With PBEsol, we obtain for Rb2SrSe2O8 in R-3m a formation energy of -1.6 eV per atom.
With MACE-MPA-0 (machine-learned potential), we obtain for SnPdSc in No. 216 a bulk modulus of 77 GPa.
Calculations on MgRbSbCl6 in No. 149 (in the RbMgSbBr6 lattice) with PBEsol (remark: without LO-TO splitting) yield a highest zone-center phonon frequency of 262 cm⁻¹.
With HSE06, we obtain for GaAl2N2P in P21 a calculated band gap of 3.7 eV.
With PBEsol, we obtain for CrAg5 in Cmmm (remark: doubtful: it relaxed to a cell whose proportions differ from the given one's by over 8%) a density of states within about 0.4 eV of the Fermi level of 0.338 states/eV per atom, a highest zone-centre vibration of the computed cell of 197.8 cm⁻¹ and a largest spin moment on one atom of 3.849 μB.
Calculations on stannite copper manganese tin selenide in No. 121 with r²SCAN+rVV10 yield a density of states within about 0.2 eV of the Fermi level of 0.045 states/eV per atom, a spin polarisation near the Fermi level of 58.70 % and a largest spin moment on one atom of 4.397 μB.
With PBEsol, we obtain for Ca2SrO3 in No. 71 a bulk modulus of 88 GPa.
Calculations on InPt6Si in No. 123 with SevenNet-0 (machine-learned potential) yield a shear modulus (Hill average) of 28.87 GPa, a Young's modulus (Hill average) of 83.05 GPa, an elastic constant C11 of 246.6 GPa, an elastic constant C12 of 220.7 GPa, an elastic constant C13 of 207.4 GPa and an elastic constant C33 of 260.6 GPa.